Simulation summary

Tellurium-site bromine (Br_Te) (site 2 of 5) in Pt4Se5Te5Ti in No. 156 (on 1 of 15 sublattice sites) was studied in MACE-MPA-0 (machine-learned potential) (remark: doubtful: it includes the strain energy of another functional's geometry), where its ΔE_sub equals 0.4 eV.
Au4CuGa in No. 65 was studied in PBEsol, where its enthalpy of formation equals -0.1 eV/atom.
Within GAM, a neutral vacant platinum site (Va_Pt) (site 1 of 5) in PdPt14Ru in No. 123 (simulation box of 32 atoms) is found to have a DOS within ~0.4 eV of E_F of 1.504 states/eV per atom.
Ir2La3PtSn3 in No. 189 was studied in r²SCAN+SOC, where its calculated E_g equals 0.0 eV.